First-principles data

Compound, Space group, System, Method, Remark, Result
2H-WSe2, -, "complex of substitutional tantalum on the tungsten site and substitutional nitrogen on the selenium site, 2H polytype, at the measured lattice, charge 0, atom: Ta with 1 N at 2.02 Å and 5 Se at 2.58 to 2.62 Å, part of the defect", HSE06 ΔSCF on r2SCAN geometries, "such values missed their lab check, which had only other elements; the frozen core may make Ta's shifts 10 to 20% too large", core-level Ta 4f binding-energy shift (relative to Ta on W's site at charge -1) 0.56 eV
Na/In co-substituted wurtzite ZnO with cation-site fractions of 16.7% Na and 16.7% In, -, "no applied stress, one SQS realization with cell contents Zn32Na8In8O48", r2SCAN+rVV10, -, volume per cation site 25.49 Å³; c/a ratio 1.572; mean internal parameter u 0.3874
non-crystalline In-Ga oxide of metal composition In:Ga = 2:1, -, "O atom (bonded to 2 In and 1 Ga; 3.95 Å from the defect) at an O vacancy holding two H (charge 0; as two H on metals; the missing O was bonded to 1 In and 2 Ga; nearest metals Ga at 2.0 Å, Ga at 2.1 Å, In at 2.4 Å, In at 2.9 Å and Ga at 3.6 Å)", HSE06 on r2SCAN geometries, such values missed their lab check; a learned potential made the glass, quadrupole coupling C_Q of ¹⁷O 5.29 MHz
"amorphous multicomponent oxide with In, Ga and Zn cations in a mole ratio of 2:1:2", -, "O atom (bonded to 1 In and 2 Zn; 3.78 Å from the defect) at an O vacancy holding one H (charge -1; as H on metal; the missing O was bonded to 1 In, 1 Ga and 1 Zn; nearest metals Ga at 1.8 Å, Zn at 1.9 Å, Zn at 2.5 Å, In at 2.7 Å and Ga at 3.6 Å)", r²SCAN, "not checked against measurements; a learned potential made the glass; it may ionize in a larger cell; metals trap two of the electrons, and in HSE06 such forms are almost never as stable as charge +1; without the cell's charged background, about 0.2 eV higher per unit of positive charge; with the core hole its sign may differ", initial-state O 1s binding-energy shift (relative to its element's mean in the defect-free film) -0.48 eV; initial-state O 1s binding-energy shift (relative to the same atom without the defect) -0.03 eV
GaN, -, "complex of a nitrogen vacancy and substitutional iron on the gallium site, most stable geometry for each charge state", r²SCAN, not checked against measurements, relaxation volume (charge 0) -3.2 Å³; slope of the formation energy with tensile biaxial strain in the (001) plane (charge 0) 24 meV/%; slope of the formation energy with tensile strain under uniaxial stress along [100] (charge 0) 8 meV/%
bixbyite In2O3, Ia-3, "complex of substitutional aluminum on the indium site and substitutional aluminum on the indium site, charge +1, spin 1/2, on the In site with 6 O at a mean 2.18 Å and the In site with 6 O at a mean 2.19 Å, about C1 symmetry, nucleus: Al with 6 O at 1.88 to 2.13 Å, part of the defect, 1.88 Å from the atom with the most spin", PBEsol on HSE06 geometries, the isotropic part lacks core polarization, isotropic ²⁷Al hyperfine coupling a -21.7 MHz; axial ²⁷Al hyperfine coupling b (A∥ = a + 2b) 0.67 MHz
bare (001) surface of the monoclinic polymorph of ZrO2, -, "ordered monolayer of the carboxylic acid C9H18O2 (R-COOH → RCOO* + H*, R = octyl, H* on a surface anion)", BEEF-vdW on rev-vdW-DF2 geometries, "not checked against measurements; the surface may rebuild to a lower form; a small difference, which magnifies errors; at one density or more, includes a rearrangement of the surface", "reaction energy per added molecule (on going from 2.48 to 3.73 per nm², negative if favourable) -1.6 eV"
"hydroxylated monoclinic HfO2(-111) with 2.3 terminal OH, 2.3 bridging OH and 2.3 H2O per nm², with Si2Cl6 adsorbed", -, molecularly adsorbed at 0.76 per nm², r2SCAN+rVV10, "at best metastable, as a reacted form is lower in r2SCAN+rVV10; a bond of the surface opens", net Bader charge on the adsorbate 0.05 e; vacuum level shift on adsorption 1.09 eV
rutile (TiO2), -, "substitutional molybdenum on the titanium site, N↑ − N↓ equivalent to 2 μB at q = 0 and 3 μB at q = -1, higher-lying local minimum at q = 0", DD-r2SCAN, depends on the cell's size; such values missed their lab check, "relaxation energy (charge 0, from the geometry of charge -1) 0.73 eV; Huang Rhys factor (charge 0, from the geometry of charge -1) 16; effective phonon energy (charge 0, along the 0/-1 configuration coordinate) 35 meV; relaxation energy (charge -1, from the geometry of charge 0) 0.64 eV; Huang Rhys factor (charge -1, from the geometry of charge 0) 15; effective phonon energy (charge -1, along the 0/-1 configuration coordinate) 32 meV"
non-crystalline In-Zn oxide of metal composition In:Zn = 1:2, -, "O atom (bonded to 5 Zn; 3.61 Å from the defect) at interstitial H (charge +1; as a hydroxyl; nearest metals Zn at 2.4 Å, Zn at 2.5 Å, In at 2.7 Å, In at 2.7 Å and Zn at 3.0 Å)", r²SCAN, such values missed their lab check; a learned potential made the glass, quadrupole coupling C_Q of ¹⁷O 2.98 MHz; field-gradient asymmetry η 0.57
the reaction SiH4* + I* → SiH3* + HI* on Si-terminated tetragonal MoSi2(112) precovered with 5.6 I per nm², -, 1.24 nm² cell, r2SCAN+rVV10//rev-vdW-DF2, "not checked against measurements; the surface itself rearranges; the layer rearranges into a higher form than its reference, and a lower one may exist; the search may have missed a lower arrangement of the layer", reaction energy (each species adsorbed separately) 0.52 eV
amorphous-phase Ga2O3, -, "O atom (bonded to 3 Ga; 3.71 Å from the defect) at an O vacancy (charge 0; the missing O was bonded to 3 Ga; nearest metals Ga at 1.4 Å, Ga at 1.7 Å, Ga at 2.5 Å, Ga at 3.3 Å and Ga at 3.4 Å)", LAK on r2SCAN geometries, such values missed their lab check; a learned potential made the glass, quadrupole coupling C_Q of ¹⁷O 5.20 MHz